Calculated properties

[LAK ΔSCF on r2SCAN geometries] amorphous In-Ga-Zn oxide (In:Ga:Zn = 2:1:2), O atom (neighbours Ga at 1.84 Å (which has 4 O), Zn at 1.87 Å (3 O), Zn at 1.91 Å (4 O); 3.33 Å from the defect) at an O vacancy (charge 0; the missing O was bonded to 2 In and 1 Zn; nearest metals In at 1.9 Å, Zn at 2.3 Å, Zn at 2.6 Å, In at 2.7 Å and Zn at 3.2 Å) (remark: not checked against measurements; a learned potential made the glass; it may ionize in a larger cell): core-level O 1s binding-energy shift (relative to its element's mean in the defect-free film) = -0.32 eV
[r²SCAN] tantalum mononitride (TaN) in P-6m2, vacancy-mediated migration of In, substituting for N, as a complex with a vacant N site (remark: not checked against measurements; may not be converged with the cell's size; a structure wasn't relaxed in its final electronic state): solute-vacancy binding energy (positive if they attract) = 1.01 eV
[RPBE] Ga at the Σ3 (112)[1-10] symmetric tilt grain boundary in bcc Mo, one solute atom per 0.73 nm² (remark: the same calculation in r2SCAN missed its lab check): segregation energy from a substitutional site in bulk Mo (negative if bound) (most stable site) = -0.16 eV
[PBEsol on rescaled r2SCAN geometries] scandium trialuminide (Al3Sc) in Pm-3m, freestanding (111) thin film (t = 0.47 nm), number of atomic layers: 2, T: 300 K, transport axis: [1-21] (remark: not checked against measurements): ratio to the bulk's conductivity (at the same constant relaxation time) = 0.636